First-principles data

Task: estimate the r2SCAN result for BaZn2Si2O7 in Cmcm.
Answer: formation energy per atom -2.7 eV per atom

Task: estimate the r2SCAN result for HfTi2 in P6/mmm.
Answer: formation energy per atom 0.0 eV per atom

Task: estimate the r²SCAN+rVV10 result for triclinic ScMoO4 in P-1, #2 (non-spin-polarized).
Answer: formation energy per atom -2.9 eV per atom

Q: What does r2SCAN give for hexagonal LaHg2 in P6/mmm, #191?
A: The formation energy per atom is -0.6 eV per atom.

Q: What does r2SCAN give for monoclinic Nb2Te2Se in P2_1/m, #11?
A: The formation energy per atom is -0.7 eV per atom.

Task: estimate the r2SCAN result for Ba2Rh2Sn in C2/c.
Answer: formation energy per atom -0.5 eV per atom

Task: estimate the r2SCAN result for Fe3Zn5 in Cmmm.
Answer: formation energy per atom 0.0 eV per atom

Q: What does r²SCAN+rVV10 give for tetragonal Ag2GaAlTe4 in I-4, #82?
A: The formation energy per atom is -0.3 eV per atom.

Task: estimate the r2SCAN result for PrYCo4 in F-43m.
Answer: formation energy per atom 0.0 eV per atom

Q: What does r²SCAN+U give for BaMn2CmO6 in P4/mmm?
A: The formation energy per atom is -2.7 eV per atom.

Q: What does r2SCAN give for orthorhombic Nb6Mo5Ru in Immm, #71?
A: The formation energy per atom is -0.2 eV per atom.

Q: What does r2SCAN give for rhombohedral ZnInPSe in R3m, #160?
A: The formation energy per atom is -0.6 eV per atom.

Task: estimate the r2SCAN result for monoclinic BaCaCoN2 in C2/m, #12.
Answer: formation energy per atom -0.7 eV per atom

Task: estimate the r²SCAN+U result for Mg2Mn3O8 in P63mc.
Answer: formation energy per atom -2.2 eV per atom

Task: estimate the r2SCAN result for hexagonal Pu2ZnGa3 in P6/mmm, #191.
Answer: formation energy per atom -0.5 eV per atom

Q: What does r2SCAN give for monoclinic Fe7Al3 in C2/m, #12?
A: The formation energy per atom is -0.2 eV per atom.